Simulation summary

We ran transition-state theory on optB88-vdW//r2SCAN+rVV10 (no better than guessing on published processes) on the initial uptake of bis(ethylcyclopentadienyl)ruthenium after the inhibitor trimethoxy(propyl)silane (100 Pa; a layer with a one-molecule gap in each cell wherever it stays) on clean Ru(0001) vs. a-Si₃N₄ bearing 4.3 NH₂/nm² and 4.3 NH/nm² (under 10 Pa of precursor) (remark: r2SCAN+rVV10 missed its lab check on sticking probabilities; first steps on ideal surfaces, not a film's selectivity; one patch of a glass that a learned potential made; the slab has a lower form; this approach missed its lab check on selectivity; uptake on Si3N4 is rough) and found that its base-10 logarithm of the uptake rate on Ru(0001) relative to Si₃N₄ at 150 °C is 20.4, its base-10 logarithm of the uptake rate on Ru(0001) relative to Si₃N₄ at 250 °C is 17.5 and its base-10 logarithm of the uptake rate on Ru(0001) relative to Si₃N₄ at 350 °C is 15.5.